1. MgGaInSe2STe in P1: DFT (PBEsol) conduction-band effective mass 0.15 m_e